Computed values

PBEsol run on NbMoCo10 in P312, at 1.5 GPa finished: density of states within about 0.4 eV of the Fermi level = 1.341 states/eV per atom, spin polarisation near the Fermi level = -26.96 %, largest spin moment on one atom = 1.041 μB
vdW-DF-cx run on ZrTiAs2Se2 in C2/c finished: density of states within about 0.4 eV of the Fermi level = 0.231 states/eV per atom
rev-vdW-DF2 run on ordered NbSe₀.₇₅S₁.₂₅ in Cm, #8, Cm site ordering, fraction of unlike pairs = 50% finished: density of states within about 0.4 eV of the Fermi level = 0.545 states/eV per atom
MN12-SX run on RhNiCu₂Al₄ in Amm2, #38 finished: density of states within about 0.4 eV of the Fermi level = 0.228 states/eV per atom
r2SCAN+rVV10 run on TaTi₄S₆Se₄ in P3m1, #156 finished: density of states within about 0.4 eV of the Fermi level = 0.326 states/eV per atom
r2SCAN run on Hf2Zr5C3N4 in R3m, at 12 GPa finished: density of states within about 0.4 eV of the Fermi level = 0.224 states/eV per atom
HSE06 run on Nb₂CrMn₃Co₆ in C2/m, #12 finished: density of states within about 0.4 eV of the Fermi level = 0.253 states/eV per atom, spin polarisation near the Fermi level = 49.90 %, largest spin moment on one atom = 3.719 μB
r2SCAN run on SrLaVO₄ in Cmcm, #63 finished: density of states within about 0.4 eV of the Fermi level = 0.236 states/eV per atom, spin polarisation near the Fermi level = 98.48 %, largest spin moment on one atom = 1.530 μB, energy relative to the I4mm order = 4.528 meV/atom